Calculations on the gas-phase reaction Sn(CH3O)Cl3 + CH3OH → Sn(CH3O)2Cl2 + HCl with CCSD(T)//ωB97X-D3(BJ) yield a Δ_rH(298 K) of 48.3 kJ mol⁻¹.
Calculations on the exchange reaction NbF5(g) + GeH4(g) → NbHF4(g) + GeH3F(g) with CCSD(T)//ωB97X-D3(BJ) (remark: not checked against measurements) yield a Δ_rH(298 K) of 109.0 kJ mol⁻¹.
Calculations on the reaction CrO2Cl2(g) + Si2Cl6(g) → CrO2(SiCl3)Cl(g) + SiCl4(g) with ωB97M-V//ωB97X-D3(BJ) (remark: not checked against measurements; a species has a lower, rearranged form) yield a Δ_rH(298 K) of -63.8 kJ mol⁻¹, a ΔG of reaction at 100 °C and 1 bar of -66.0 kJ mol⁻¹, a ΔG of reaction at 200 °C and 1 bar of -66.7 kJ mol⁻¹, a ΔG of reaction at 300 °C and 1 bar of -67.4 kJ mol⁻¹ and a ΔG of reaction at 400 °C and 1 bar of -68.0 kJ mol⁻¹.
Calculations on the abstraction reaction WOF4 + SiCl3 → WOF3 + SiCl3F in the gas phase with PBE0-D3(BJ)//ωB97X-D3(BJ) (remark: the same calculation in ωB97M-V missed its lab check on transition metals' reaction enthalpies; strong spin-orbit coupling is left out) yield a Δ_rH(298 K) of -92.2 kJ mol⁻¹.
Calculations on the gas-phase ligand exchange AlH(CH3CH(CH3)O)(CH3) + AlH3 → AlH2(CH3CH(CH3)O) + AlH2(CH3) with ωB97M-V//ωB97X-D3(BJ) (remark: not checked against measurements) yield a Δ_rH(298 K) of 3.0 kJ mol⁻¹, a ΔG of reaction at 100 °C and 1 bar of -5.5 kJ mol⁻¹, a ΔG of reaction at 200 °C and 1 bar of -8.3 kJ mol⁻¹, a ΔG of reaction at 300 °C and 1 bar of -11.1 kJ mol⁻¹ and a ΔG of reaction at 400 °C and 1 bar of -14.0 kJ mol⁻¹.
Calculations on the gas-phase protolysis WHCp2I + HI → WCp2I2 + H2 with r²SCAN-D4//ωB97X-D3(BJ) (remark: the same calculation in ωB97M-V missed its lab check on transition metals' reaction enthalpies) yield a Δ_rH(298 K) of -49.1 kJ mol⁻¹.
Calculations on the gas-phase reaction of Co(CH2CHCH2)(CO)3 with HN(CH3)2 to form Co(N(CH3)2)(CO)3 by proton transfer and CH3CHCH2 elimination with r²SCAN-D4//ωB97X-D3(BJ) (remark: the same calculation in ωB97M-V missed its lab check on transition metals' reaction enthalpies; a ground state's spin is unsure) yield a Δ_rH(298 K) of 84.4 kJ mol⁻¹.
With r²SCAN-D4//ωB97X-D3(BJ), we obtain for the gas-phase addition reaction of WOCl4 with HBr giving W(OH)BrCl4 (remark: not checked against measurements) a Δ_rH(298 K) of 19.0 kJ mol⁻¹.
Calculations on the gas-phase reaction RhF6 + PH3 → Rh(PH2)F5 + HF with CCSD(T)//ωB97X-D3(BJ) (remark: the same calculation in ωB97M-V missed its lab check on transition metals' reaction enthalpies; a species has a lower, rearranged form; a species is a high-lying quartet, not what would really form) yield a Δ_rH(298 K) of -196.7 kJ mol⁻¹.
With PBE0-D3(BJ)//ωB97X-D3(BJ), we obtain for the gas-phase ligand exchange Sc(N(CH3)2)3 + Al(CH3)3 → Sc(N(CH3)2)2(CH3) + Al(N(CH3)2)(CH3)2 (remark: not checked against measurements) a Δ_rH(298 K) of 17.4 kJ mol⁻¹.
Calculations on the gas-phase reaction CH2CCHNH2 → CHCCHNH2 + H with r²SCAN+rVV10//PBE0-D3(BJ) (remark: not checked against measurements) yield a Δ_rH(298 K) of 341.5 kJ mol⁻¹.
With ωB97M-V//ωB97X-D3(BJ), we obtain for the gas-phase reaction TaH3Cl2 + H2 → TaH4Cl + HCl (remark: this method missed its lab check on transition metals' reaction enthalpies) a Δ_rH(298 K) of 190.6 kJ mol⁻¹, a ΔG of reaction at 100 °C and 1 bar of 179.3 kJ mol⁻¹, a ΔG of reaction at 200 °C and 1 bar of 176.3 kJ mol⁻¹, a ΔG of reaction at 300 °C and 1 bar of 173.5 kJ mol⁻¹ and a ΔG of reaction at 400 °C and 1 bar of 170.7 kJ mol⁻¹.
With PW6B95-D3(BJ)//ωB97X-D3(BJ), we obtain for the gas-phase reaction Nb(NH2)2F3 + NH3 → Nb(NH2)3F2 + HF (remark: the same calculation in ωB97M-V missed its lab check on transition metals' reaction enthalpies) a Δ_rH(298 K) of 85.8 kJ mol⁻¹.
With PBE0-D3(BJ)//ωB97X-D3(BJ), we obtain for the exchange reaction ZrH3Cl(g) + SiH4(g) → ZrH4(g) + SiH3Cl(g) (remark: not checked against measurements) a Δ_rH(298 K) of 138.2 kJ mol⁻¹.
Calculations on the gas-phase reaction Rh(Me-amd)(CO)2 + NH2 → Rh(CH3NC(CH3)NCH2)(CO)2 + NH3 (Me-amd: N,N'-dimethylacetamidinate) with ωB97M-V//ωB97X-D3(BJ) (remark: this method missed its lab check on transition metals' reaction enthalpies) yield a Δ_rH(298 K) of -90.1 kJ mol⁻¹, a ΔG of reaction at 100 °C and 1 bar of -87.2 kJ mol⁻¹, a ΔG of reaction at 200 °C and 1 bar of -86.8 kJ mol⁻¹, a ΔG of reaction at 300 °C and 1 bar of -86.4 kJ mol⁻¹ and a ΔG of reaction at 400 °C and 1 bar of -86.1 kJ mol⁻¹.
With PW6B95-D3(BJ)//ωB97X-D3(BJ), we obtain for the gas-phase reaction Ti(NH2)2Cl2 + NH3 → Ti(NH2)3Cl + HCl (remark: the same calculation in ωB97M-V missed its lab check on transition metals' reaction enthalpies) a Δ_rH(298 K) of 81.7 kJ mol⁻¹.
With PBE0-D3(BJ)//ωB97X-D3(BJ), we obtain for the exchange reaction Ga(CH3)2F(g) + Al(CH3)3(g) → Ga(CH3)3(g) + Al(CH3)2F(g) (remark: not checked against measurements) a Δ_rH(298 K) of -68.3 kJ mol⁻¹.
Calculations on the gas-phase protolysis Al(CH3CH(CH3)O)(CH3)2 + CH3CH2OH → Al(CH3CH2O)(CH3)2 + CH3CH(CH3)OH with r²SCAN-D4//ωB97X-D3(BJ) yield a Δ_rH(298 K) of 0.2 kJ mol⁻¹.